DFT results

Calculations on the reaction Hf(OiPr)2* + Cl* + iPrOH(g) → Hf(OiPr)3* + HCl(g) at a top Hf atom (originally bonded to 4 O and 3 Cl) on chlorinated m-HfO2(-111) with 9.2 Cl/nm² (1.31 nm² surface cell) with ωB97M-V//r2SCAN+rVV10 (remark: not checked against measurements; includes the strain of a crowded layer; may include a rearrangement of the surface) yield a reaction energy of the ligand's uptake of -0.15 eV.

Calculations on the etch step (*CH2)SiF(CH3)2 + HF(g) + NH3(g) → *CH3 + NH3(g) + SiF2(CH3)2(g) (HF breaking the last Si-C back bond, with NH3 as the proton's relay) on α-cristobalite SiO2(101) with 4.9 single silanols per nm² (1.63 nm² cell) with transition-state theory on RPBE//r2SCAN+rVV10 (remark: r2SCAN+rVV10 missed its lab check on barriers; a higher saddle may lie on the way; this method's largest rise lies between other states) yield a log10 of the rate constant of crossing the barrier in s⁻¹ (from the adsorbed state, 25 °C) of -17.8, a log10 of the rate constant of crossing the barrier in s⁻¹ (from the adsorbed state, 250 °C) of -4.8 and a log10 of the rate constant of crossing the barrier in s⁻¹ (from the adsorbed state, 600 °C) of 2.0.

Calculations on N on O's site near the interface of amorphous Al2O3 on amorphous InGaZnO4 (0.6 Å into the amorphous InGaZnO4 from interface 2, at a site bonded to 1 Al + 1 Ga + 1 In) with r²SCAN (remark: one site in one model; one charge is only metastable; the glass itself may hold the carrier; includes a wider rearrangement of the stack; not converged with the cell's size; an unsure charge correction; the same calculation in HSE06 missed its lab check) yield a transition level above valence band of amorphous InGaZnO4 (+2/+1) of -0.27 eV.

Calculations on a substitutional Sb impurity at the Zn site in MgZnSe2 (space group P-4m2, #115) (chemically ordered alloy) with r2SCAN+rVV10 with HSE06 band edges (remark: the host's gap may be too narrow) yield a transition level above valence band (+2/+1) of 0.42 eV, a transition level below conduction band (+2/+1) of 2.52 eV, a transition level above valence band (+1/0) of 2.00 eV, a transition level below conduction band (+1/0) of 0.94 eV, a transition level above valence band (0/-1) of 2.57 eV and a transition level below conduction band (0/-1) of 0.38 eV.

Calculations on the complex formed by a substitutional Li impurity at the Ga site and a substitutional N impurity at the O site in beta-gallia (charge +3, at a 4-fold site of Ga and a 3-fold site of O, C1 symmetry, local vibrational mode: the highest of 3, mainly a stretch of O-N) with RPBE at r2SCAN's lattice (remark: its lab check passed, but had no case like this) yield a harmonic wavenumber of 1381 cm-1.

With transition-state theory on RPBE, we obtain for a single W adatom on Al(111) with Mg in a quarter of its top layer (remark: not checked against measurements; the adatom is metastable, as it's lower once it enters or rearranges the surface; functionals disagree on its spin; the added element's arrangement is assumed; the prefactor is assumed, and may be tenfold off) a rate per path of hopping in the easiest direction (25 °C) of 1400 s⁻¹, a rate per path of hopping in the easiest direction (100 °C) of 150000 s⁻¹, a rate per path of hopping in the easiest direction (250 °C) of 3.4e+07 s⁻¹ and a rate per path of hopping in the easiest direction (400 °C) of 7.4e+08 s⁻¹.

With transition-state theory on rev-vdW-DF2//r2SCAN+rVV10, we obtain for the reaction O-H* + SiH2Cl2 → O-SiH2Cl* + HCl (first ligand exchange) on Ge(100)-(2×1) with one OH and one H per dimer, all OH on the same side of the dimer row (1.28 nm² surface cell) (remark: r2SCAN+rVV10 missed its lab check on barriers) a log10 of the rate constant of crossing the barrier in s⁻¹ (from the adsorbed state, 300 °C) of 10.5 and a log10 of the rate constant of crossing the barrier in s⁻¹ (from the adsorbed state, 400 °C) of 10.9.

With harmonic transition-state theory on rev-vdW-DF2, we obtain for AlH(CH3)2(ads) → Al(CH3)2(ads) + H(ads) on Al-terminated RuAl(100), PF3-precovered at 1.9 nm⁻² (surface cell area 1.07 nm²) (remark: this method missed its lab check on clean surfaces' barriers) a log10 of the backward rate constant in s⁻¹ (300 °C, per site at unit coverages) of 9.1 and a log10 of the reaction probability per collision from the gas (300 °C, if the layer doesn't block it) of 0.0.